When ordered SnS₁.₂₅Se₀.₇₅ in Cm, no. 8 is calculated with MACE-MPA-0+D3(BJ) (machine-learned potential), the shear modulus (Hill average) is 23.03 GPa, the Young's modulus (Hill average) is 57.06 GPa and the Poisson's ratio (Hill average) is 0.239.